We ran r²SCAN+SOC on a neutral Mo-on-W antisite in NbWMo2 (Fm-3m) (32-atom cell) and found that its near-Fermi-level density of states (DOS, window half-width ≈ 0.4 eV) is 0.469 states/eV per atom. When a neutral copper interstitial in SnGe₄O₉ (C2, no. 5) (supercell size: 28 atoms) is calculated with r2SCAN, the maximum host-atom displacement is 0.204 Å.